Simulation summary

r2SCAN run on La3RhAl3Ge2 (#189) finished: enthalpy of formation = -0.85 eV atom⁻¹
r2SCAN run on Ni4SnSiO8 (#216), at 2 GPa finished: minimum optical phonon frequency ω_min at the Γ point (imaginary modes negative) = 149.1 1/cm
PBEsol run on LaNiGe (#187) finished: direction-averaged ρλ = 12.34 10⁻¹⁶ Ω m², basal-plane ρλ = 9.931 10⁻¹⁶ Ω m², ρλ figure of merit for c-axis transport = 23.93 10⁻¹⁶ Ω m², polycrystalline Poisson's ratio ν (Hill average) = 0.393, polycrystalline longitudinal sound velocity = 4.131 km/s, polycrystalline shear wave velocity = 1.738 km/s
WC run on MgTi2Zn (P4mm) finished: cell volume per atom = 16.8 Å^3/atom